trigonal Ge₃S₄Te₂ [P3̄m1] | rVV10 | mean atomic volume 23 Å^3/atom
tetragonal ScAu₄ [I4/m] | AM05 | density of states within about 0.2 eV of the Fermi energy 0.286 states/eV per atom
trigonal KInMo₂O₈ [P3̄m1] | DFT-r2SCAN | calculated band-gap energy 4.6 eV
trigonal ZnHgTe₂ [P3m1], +3% biaxial strain in the (11-20) plane | Stillinger-Weber (force field) (remark: without LO-TO splitting) | ω_max(Γ) 262 cm-1